When Ge on Si's site next to Mg on Si's site in 4H-SiC (space group P63mc) (on the hexagonal site of Si and the quasi-cubic site of Si, net spin 1 μB at charge -1 and 0 μB at charge -2) is calculated with HISS (remark: the pair isn't bound at some charges; from an extrapolated curve; such barriers missed their lab check, and real ones can be far lower), the ΔEb for hole capture, q = -2 (classical, from potential energy curves along the configuration coordinate) is 0.78 eV.

When a defect pair of substitutional Zn and a Co interstitial in diamond cubic elemental silicon (space group Fd-3m) (spin magnetic moments of 1 and 2 μB in charge states 0 and -1, respectively) is calculated with DD-r²SCAN (remark: the spin is unsure; the carrier changes its orbital on the way; from an extrapolated curve; such barriers missed their lab check, and real ones can be far lower), the classical electron capture barrier at charge 0 from the configuration coordinate diagram is 1.05 eV.

We ran DD-r²SCAN on Ni on Ga's site in zinc-blende GaP (space group F-43m) (net spin 2 μB at charge -1 and 1 μB at charge -2) (remark: such barriers missed their lab check, and real ones can be far lower) and found that its classical electron capture barrier at charge -1 from the configuration coordinate diagram is 0.46 eV and its Marcus electron-capture barrier, q = -1 is 0.32 eV.

When N on O's site in anatase TiO2 (space group I41/amd) (net spin 1 μB at charge +2 and 0 μB at charge +1, in a metastable form at charge +1) is calculated with DD-r²SCAN (remark: one charge is never the lowest (negative U); it has rearranged away from the named sites; a lower electronic state was found; one vibration describes it poorly; the host also self-traps holes; such barriers missed their lab check, and real ones can be far lower), the ΔEb for hole capture, q = +1 (classical, from potential energy curves along the configuration coordinate) is 0.90 eV and the Marcus barrier for hole capture in charge state +1 is 0.54 eV.

When an As dopant on an O site in monoclinic zirconium oxide (space group P21/c) (at the O site with 3 Zr neighbors (average distance 2.09 Å), spin moment 0 μB in the +5 charge state and 1 μB in the +4 charge state, with the +4 charge state in a metastable structure) is calculated with r2SCAN meta-GGA (remark: it has rearranged away from the named sites; one charge is never the lowest (negative U); the host also self-traps holes; such barriers missed their lab check, and real ones can be far lower), the ΔEb for hole capture, q = +4 (classical, from potential energy curves along the configuration coordinate) is 0.00 eV.

When an Ag dopant on a Si site in α-quartz silicon(IV) oxide (space group P3221) (spin magnetic moments of 1 and 0 μB in charge states -2 and -3, respectively, metastable in charge state -3) is calculated with HISS (remark: an unsure charge correction; the carrier changes its orbital on the way; one vibration describes it poorly; such barriers missed their lab check, and real ones can be far lower), the classical electron capture barrier at charge -2 from the configuration coordinate diagram is 0.06 eV and the Marcus electron-capture barrier, q = -2 is 0.00 eV.

We ran HISS on P on Ge's site next to Sb on Ge's site in diamond-cubic Ge (space group Fd-3m) (net spin 0 μB at charge +2 and 1 μB at charge +1) (remark: one charge is never the lowest (negative U); the pair isn't bound at some charges; such barriers missed their lab check, and real ones can be far lower) and found that its ΔEb for hole capture, q = +1 (classical, from potential energy curves along the configuration coordinate) is 0.06 eV.

When Na on Al's site in alpha-Al2O3 (space group R-3c) (net spin 2 μB at charge +2 and 3 μB at charge +1, in a metastable form at charge +1) is calculated with HSE06 hybrid DFT (remark: the spin is unsure; a lower electronic state was found; the carrier changes its orbital on the way; from an extrapolated curve; such barriers missed their lab check, and real ones can be far lower), the ΔEb for hole capture, q = +1 (classical, from potential energy curves along the configuration coordinate) is 0.74 eV.

We ran DD-r²SCAN on Cu on Zn's site next to a vacancy of Zn in wurtzite ZnO (space group P63mc) (net spin 3 μB at charge 0 and 2 μB at charge -1) (remark: a lower electronic state was found; the carrier changes its orbital on the way; from an extrapolated curve; such barriers missed their lab check, and real ones can be far lower) and found that its classical electron capture barrier at charge 0 from the configuration coordinate diagram is 0.26 eV and its ΔEb for hole capture, q = -1 (classical, from potential energy curves along the configuration coordinate) is 0.08 eV.

When interstitial H in cubic Sc2O3 (space group Ia-3) (net spin 0 μB at charge +1 and 1 μB at charge 0) is calculated with HSE06 hybrid DFT (remark: one charge is never the lowest (negative U); the carrier changes its orbital on the way; one vibration describes it poorly; from an extrapolated curve; such barriers missed their lab check, and real ones can be far lower), the classical electron capture barrier at charge +1 from the configuration coordinate diagram is 0.98 eV, the Marcus electron-capture barrier, q = +1 is 0.92 eV and the Marcus barrier for hole capture in charge state 0 is 0.07 eV.

We ran r2SCAN meta-GGA on a defect pair of an Al dopant on a Hf site and an Al dopant on a Hf site in m-hafnium dioxide (spin magnetic moments of 1 and 0 μB in charge states -1 and -2, respectively, metastable in charge state -1) (remark: one charge is never the lowest (negative U); such barriers missed their lab check, and real ones can be far lower) and found that its classical electron capture barrier at charge -1 from the configuration coordinate diagram is 1.07 eV.

We ran r2SCAN meta-GGA on a defect pair of a Hf dopant on an In site and a F interstitial in indium gallium zinc oxide (InGaZnO4) (space group P2/m) (ordered cation arrangement, at the In site with 6 O nearest neighbours, mean distance 2.19 Å, net magnetization 1 μB in charge state +1 and 0 μB in charge state 0, metastable structure in charge state 0) (remark: such barriers missed their lab check, and real ones can be far lower) and found that its classical electron capture barrier at charge +1 from the configuration coordinate diagram is 0.00 eV.

We ran r2SCAN meta-GGA on a defect pair of a C dopant on an O site and a H interstitial in ordered Hf0.5Zr0.5O2 (space group Pc) (at an O site coordinated by 2 Hf and 1 Zr (mean distance 2.11 Å), magnetic moment 1 μB in charge state +2 and 0 μB in charge state +1, metastable configuration in charge state +1) (remark: it has rearranged away from the named sites; one charge is never the lowest (negative U); the host also self-traps holes; such barriers missed their lab check, and real ones can be far lower) and found that its ΔEb for hole capture, q = +1 (classical, from potential energy curves along the configuration coordinate) is 0.10 eV and its Marcus barrier for hole capture in charge state +1 is 0.09 eV.

We ran DD-r²SCAN on Pt on Al's site in wurtzite AlN (space group P63mc) (net spin 1 μB at charge -2 and 0 μB at charge -3) (remark: the carrier changes its orbital on the way; such barriers missed their lab check, and real ones can be far lower) and found that its classical electron capture barrier at charge -2 from the configuration coordinate diagram is 0.38 eV and its Marcus electron-capture barrier, q = -2 is 0.15 eV.

We ran r2SCAN meta-GGA on Ca on Ga's site next to P on N's site in wurtzite GaN (space group P63mc) (net spin 1 μB at charge +2 and 0 μB at charge +1, in a metastable form at charge +1) (remark: it has rearranged away from the named sites; one charge is never the lowest (negative U); such barriers missed their lab check, and real ones can be far lower) and found that its classical electron capture barrier at charge +2 from the configuration coordinate diagram is 0.78 eV, its Marcus electron-capture barrier, q = +2 is 0.91 eV, its ΔEb for hole capture, q = +1 (classical, from potential energy curves along the configuration coordinate) is 0.03 eV and its Marcus barrier for hole capture in charge state +1 is 0.04 eV.

When a B interstitial in boron nitride (BN) (space group F-43m) (spin magnetic moments of 0 and 1 μB in charge states +1 and 0, respectively, metastable in charge state +1) is calculated with DD-r²SCAN (remark: the carrier changes its orbital on the way; one vibration describes it poorly; from an extrapolated curve; such barriers missed their lab check, and real ones can be far lower), the ΔEb for hole capture, q = 0 (classical, from potential energy curves along the configuration coordinate) is 1.28 eV.